Simulation summary

At the transition-state theory on rev-vdW-DF2//r2SCAN+rVV10 level, the reaction O-H* + MoO2Cl2 → O-MoO2Cl* + HCl at a full inhibitor layer of butyl(dimethylamino)dimethylsilane (bound by SiMe2(nBu)(NMe2) + H* → SiC6H15* + C2H7N; 2.1 per nm²) on amorphous SiO2 with 4.1 OH/nm² (surface cell area 1.45 nm², p = 10 Pa) (remark: not checked against measurements; one patch of a glass that a learned potential made; the slab has a lower form; with estimated vibrations) shows an activation energy for reaction out of the adsorbed state from the Arrhenius equation at 400 °C of 0.90 eV, a log10 of the forward rate constant from the adsorbed state (s⁻¹) at 400 °C of 5.6, a log kb (base 10, backward reaction, s⁻¹) at 400 °C of 10.5 and a log10 of the reactive uptake coefficient at 400 °C of -8.5.

At the transition-state theory on HSE06-D3(BJ)//r2SCAN+rVV10 level, the reaction O-H* + Ti(NMe2)4 → O-Ti(NMe2)3* + HNMe2 (Ti(NMe2)4 = tetrakis(dimethylamido)titanium) at a full inhibitor layer of bis(dimethylamino)dimethylsilane (bound by SiMe2(NMe2)2 + H* → SiC4H12N* + C2H7N; 2.0 per nm²) on amorphous TiO2 with 4.1 OH/nm² (surface cell area 1.46 nm², p = 10 Pa) (remark: not checked against measurements; one patch of a glass that a learned potential made; with estimated vibrations) shows an activation energy for reaction out of the adsorbed state from the Arrhenius equation at 250 °C of 0.63 eV, a log10 of the forward rate constant from the adsorbed state (s⁻¹) at 250 °C of 2.8, a log kb (base 10, backward reaction, s⁻¹) at 250 °C of 10.6 and a log10 of the reactive uptake coefficient at 250 °C of -7.6.

According to transition-state theory on ωB97M-V//r2SCAN+rVV10, the reaction Mo(CO)6 → Mo(CO)5* + CO on dimerized Si(100)-(2×1) surface saturated with one H atom per dimer atom (surface cell area 1.18 nm², p = 10 Pa) (remark: r2SCAN+rVV10 missed its lab check on sticking probabilities) has an activation energy for reaction out of the adsorbed state from the Arrhenius equation at 250 °C of 1.37 eV, a log10 of the forward rate constant from the adsorbed state (s⁻¹) at 250 °C of 0.4, a log kb (base 10, backward reaction, s⁻¹) at 250 °C of 3.3 and a log10 of the reactive uptake coefficient at 250 °C of -12.4.

According to transition-state theory on optB88-vdW//r2SCAN+rVV10, the reaction [C5H7O2]* + HfCp(NMe2)3 → NMe2* + [C5H7O2]Hf(C5H5)(NMe2)2* (HfCp(NMe2)3 = (cyclopentadienyl)tris(dimethylamido)hafnium) at a full inhibitor layer of acetylacetone (enol) (bound by Hacac + OH* → C5H7O2* + H2O; 3.3 per nm²) on amorphous HfO2 with 6.7 OH/nm² (surface cell area 1.19 nm², p = 10 Pa) (remark: not checked against measurements; a higher saddle may lie on the way; from a constrained structure, not a true saddle; one patch of a glass that a learned potential made; with estimated vibrations) has an activation energy for reaction out of the adsorbed state from the Arrhenius equation at 250 °C of 2.19 eV, a log10 of the forward rate constant from the adsorbed state (s⁻¹) at 250 °C of -13.0, a log kb (base 10, backward reaction, s⁻¹) at 250 °C of 2.4 and a lg(rf / s⁻¹) per site, reverse reaction excluded, T = 250 °C of -19.6.

At the transition-state theory on rev-vdW-DF2//r2SCAN+rVV10 level, the reaction Mo(CO)6 → Mo(CO)5* + CO* at a full inhibitor layer of trichloro(propyl)silane (bound by Si(nPr)Cl3 → SiC3H7* + 3 Cl*; 1.3 per nm²) on bare W(110) (1.48 nm² cell, gas at 10 Pa) (remark: not checked against measurements; an unconfirmed saddle; the inhibitors move aside, over an unknown barrier; with estimated vibrations) shows an activation energy for reaction out of the adsorbed state from the Arrhenius equation at 250 °C of 0.42 eV, a log10 of the forward rate constant from the adsorbed state (s⁻¹) at 250 °C of 9.0, a log kb (base 10, backward reaction, s⁻¹) at 250 °C of 7.5 and a lg(rf / s⁻¹) per site, reverse reaction excluded, T = 250 °C of 4.2.

According to transition-state theory on rev-vdW-DF2//r2SCAN+rVV10, the reaction Hf(OtBu)4 → C16H35HfO4* + H* (by C-H scission; Hf(OtBu)4 = tetrakis(tert-butoxo)hafnium) on bare (001) face of TiSi2 in the C54 structure (Strukturbericht notation) (surface cell area 1.57 nm², p = 10 Pa) (remark: this method missed its lab check on sticking probabilities; the slab has a lower form; with estimated vibrations) has an activation energy for reaction out of the adsorbed state from the Arrhenius equation at 250 °C of 0.68 eV, a log10 of the forward rate constant from the adsorbed state (s⁻¹) at 250 °C of 5.6, a log kb (base 10, backward reaction, s⁻¹) at 250 °C of 10.1 and a log10 of the reactive uptake coefficient at 250 °C of 0.0.

At the transition-state theory on rev-vdW-DF2//r2SCAN+rVV10 level, the reaction N-H* + TiCl4 → N-TiCl3* + HCl at a full inhibitor layer of acetic acid (bound by AcOH + NH2* → C2H3O2* + NH3; 4.3 per nm²), less one molecule per cell, on a-Si3N4 slab terminated by NH2 (4.3 nm⁻²) and NH (4.3 nm⁻²) (surface cell area 1.16 nm², p = 10 Pa) (remark: not checked against measurements; its edge-sharing tetrahedra may be unusually reactive; one patch of a glass that a learned potential made; the slab has a lower form; with estimated vibrations) shows an activation energy for reaction out of the adsorbed state from the Arrhenius equation at 250 °C of 1.23 eV, a log10 of the forward rate constant from the adsorbed state (s⁻¹) at 250 °C of 1.2, a log kb (base 10, backward reaction, s⁻¹) at 250 °C of 10.4 and a log10 of the reactive uptake coefficient at 250 °C of -4.9.

According to transition-state theory on r2SCAN+rVV10, the reaction SiMe2(C2H4CF3)(NMe2) → C7H15F3NSi* + H* (by C-H scission; SiMe2(C2H4CF3)(NMe2) = (dimethylamino)dimethyl(3,3,3-trifluoropropyl)silane) on bare Mo(110) slab (surface cell area 1.12 nm², p = 10 Pa) (remark: this method missed its lab check on sticking probabilities) has an activation energy for reaction out of the adsorbed state from the Arrhenius equation at 250 °C of 0.32 eV, a log10 of the prefactor of the reaction from the adsorbed state in s⁻¹ at 250 °C of 12.5, a log10 of the forward rate constant from the adsorbed state (s⁻¹) at 250 °C of 9.3, a log kb (base 10, backward reaction, s⁻¹) at 250 °C of 1.4 and a log10 of the reactive uptake coefficient at 250 °C of 0.0.

According to transition-state theory on r2SCAN+rVV10, the reaction Hf(OiPr)4 → C12H27HfO4* + H* (by C-H scission; Hf(OiPr)4 = tetraisopropoxohafnium) at a full inhibitor layer of aniline (bound by aniline → C6H6N* + ½ H2; 1.9 per nm²), less one molecule per cell, on bare Ru(0001) (1.57 nm² cell, gas at 10 Pa) (remark: not checked against measurements; with estimated vibrations) has an activation energy for reaction out of the adsorbed state from the Arrhenius equation at 250 °C of 0.90 eV, a log10 of the prefactor of the reaction from the adsorbed state in s⁻¹ at 250 °C of 13.1, a log10 of the forward rate constant from the adsorbed state (s⁻¹) at 250 °C of 4.4, a log kb (base 10, backward reaction, s⁻¹) at 250 °C of 6.4 and a log10 of the reactive uptake coefficient at 250 °C of 0.0.

At the transition-state theory on r2SCAN+rVV10 level, the reaction O-H* + MoO2Cl2 → O-MoO2Cl* + HCl at a full inhibitor layer of aniline (bound by aniline + OH* → C6H6N* + H2O; 2.3 per nm²) on hydroxylated m-ZrO2(-111) slab carrying 4.5 bridging OH per nm² (surface cell area 1.33 nm², p = 10 Pa) (remark: not checked against measurements; from a constrained structure, not a true saddle; the products lie above the transition state; with estimated vibrations) shows an activation energy for reaction out of the adsorbed state from the Arrhenius equation at 400 °C of 1.71 eV, a log10 of the prefactor of the reaction from the adsorbed state in s⁻¹ at 400 °C of 13.2, a log10 of the forward rate constant from the adsorbed state (s⁻¹) at 400 °C of 0.4 and a log10 of the reactive uptake coefficient at 400 °C of -2.3.

According to transition-state theory on optB88-vdW//r2SCAN+rVV10, the reaction [C4H7O]* + MoCl5 → Cl* + [C4H7O]MoCl4* at a full inhibitor layer of butanal (bound by butanal → C4H7O* + ½ H2; 5.6 per nm²) on clean (100) surface of TiN (surface cell area 1.78 nm², p = 10 Pa) (remark: not checked against measurements; each molecule is taken to wait as the bound ion; from a constrained structure, not a true saddle; the adsorbed precursor is ionized, so this holds only at about one per cell; the top may be a constrained point on the way into the layer; with estimated vibrations) has an activation energy for reaction out of the adsorbed state from the Arrhenius equation at 400 °C of 1.64 eV and a log10 of the forward rate constant from the adsorbed state (s⁻¹) at 400 °C of -0.1.

At the transition-state theory on rev-vdW-DF2//r2SCAN+rVV10 level, the reaction PH2(tBu) → PH(tBu)* + H* (PH2(tBu) = (tert-butyl)phosphine) on p(2×2) asymmetric-dimer structure of clean Si0.5Ge0.5(100) (surface cell area 1.22 nm², p = 10 Pa) (remark: this method missed its lab check on sticking probabilities; a lower path may exist; one random arrangement of the alloy) shows an activation energy for reaction out of the adsorbed state from the Arrhenius equation at 250 °C of 0.78 eV, a log10 of the forward rate constant from the adsorbed state (s⁻¹) at 250 °C of 5.2, a log kb (base 10, backward reaction, s⁻¹) at 250 °C of 3.9 and a lg(rf / s⁻¹) per site, reverse reaction excluded, T = 250 °C of 4.3.

At the transition-state theory on HSE06-D3(BJ)//r2SCAN+rVV10 level, the reaction O-H* + hexyne → O-(hexyne·H)* (hexyne = 3-hexyne) on amorphous Al2O3 with 7.2 OH/nm² (surface cell area 1.11 nm², p = 10 Pa) (remark: r2SCAN+rVV10 missed its lab check on sticking probabilities; a lower path may exist; includes a surface proton's move; one patch of a glass that a learned potential made; the slab has a lower form) shows an activation energy for reaction out of the adsorbed state from the Arrhenius equation at 250 °C of 1.79 eV, a log10 of the forward rate constant from the adsorbed state (s⁻¹) at 250 °C of -6.1, a log kb (base 10, backward reaction, s⁻¹) at 250 °C of -2.3 and a lg(rf / s⁻¹) per site, reverse reaction excluded, T = 250 °C of -11.3.

According to transition-state theory on rev-vdW-DF2//r2SCAN+rVV10, the reaction Mo(CO)6 → Mo(CO)5* + CO* on bare Pt(111) slab (surface cell area 1.07 nm², p = 10 Pa) (remark: this method missed its lab check on sticking probabilities; a lower, reacted state exists; its electronic state is in doubt) has an activation energy for reaction out of the adsorbed state from the Arrhenius equation at 250 °C of 0.09 eV, a log10 of the forward rate constant from the adsorbed state (s⁻¹) at 250 °C of 11.9, a log kb (base 10, backward reaction, s⁻¹) at 250 °C of 2.4 and a log10 of the reactive uptake coefficient at 250 °C of 0.0.

According to transition-state theory on optB88-vdW//r2SCAN+rVV10, the reaction Ta(NMe2)5 → C10H29N5Ta* + H* (by C-H scission; Ta(NMe2)5 = pentakis(dimethylamido)tantalum) at a full inhibitor layer of acetic acid (bound by AcOH → C2H3O2* + ½ H2; 6.7 per nm²), less one molecule per cell, on bare Cu(111) slab (surface cell area 1.48 nm², p = 10 Pa) (remark: not checked against measurements; the inhibitors move aside, over an unknown barrier; with estimated vibrations) has an activation energy for reaction out of the adsorbed state from the Arrhenius equation at 250 °C of 1.76 eV, a log10 of the forward rate constant from the adsorbed state (s⁻¹) at 250 °C of -2.8, a log kb (base 10, backward reaction, s⁻¹) at 250 °C of -1.3 and a log10 of the reactive uptake coefficient at 250 °C of -13.5.